Simulation summary

compound, symmetry, case, functional, remark, result
SrHfTe6, Amm2, -, LDA+SOC, -, density of states within about 0.2 eV of the Fermi energy 0.344 states/eV per atom
α-titanium, -, -, PW91, -, density of states within about 0.2 eV of the Fermi energy 1.051 states/eV per atom; mean Fermi velocity ⟨v_F⟩ 2.790 10⁵ m/s
NiPtSi, "P3m1, trigonal", "(11-20) facet, 5.8 Å thick film", r2SCAN+rVV10, -, density of states within about 0.2 eV of the Fermi energy 0.619 states/eV per atom
vanadium(IV) selenide, "P-3m1, trigonal", "nanosheet, 4-layer", PBE+D3(BJ), not the ground state, density of states within about 0.2 eV of the Fermi energy 0.650 states/eV per atom; spin polarization near the Fermi level -2.83 %; highest spin moment of any atom 0.446 μ_B
GeMnPd, "P-62m, hexagonal", "(10-10) facet, 4.1 Å thick film", r²SCAN, -, density of states within about 0.2 eV of the Fermi energy 0.406 states/eV per atom; spin polarization near the Fermi level -6.08 %; highest spin moment of any atom 4.055 μ_B
bcc Fe, Im-3m, "(001) surface, 7.0 Å film", GGA-PBE, -, density of states within about 0.2 eV of the Fermi energy 1.092 states/eV per atom; spin polarization near the Fermi level -35.38 %; highest spin moment of any atom 3.071 μ_B
Au2Ag, Immm, "(010) surface, 10.2 Å film", GGA-PBEsol, -, density of states within about 0.2 eV of the Fermi energy 0.294 states/eV per atom
LaH3, Fm-3m, -, DFT-LDA, doubtful, density of states within about 0.2 eV of the Fermi energy 0.040 states/eV per atom
AuGaZn, "P-62m, hexagonal", "(10-10) facet, 18.8 Å thick film", r²SCAN, -, density of states within about 0.2 eV of the Fermi energy 0.330 states/eV per atom
elemental cadmium, "Fm-3m, cubic", "(001) facet, 13.5 Å thick film", SCAN, doubtful, density of states within about 0.2 eV of the Fermi energy 0.372 states/eV per atom
Ni2CuZn, Fm-3m, "(110) surface, 6.0 Å film", GGA-PBEsol, doubtful, density of states within about 0.2 eV of the Fermi energy 0.685 states/eV per atom
As2CaPd2, -, "(100) slab, with a thickness of about 9 Å, orientation given in the ordered crystal's own axes", DFT-LDA, doubtful, density of states within about 0.2 eV of the Fermi energy 0.435 states/eV per atom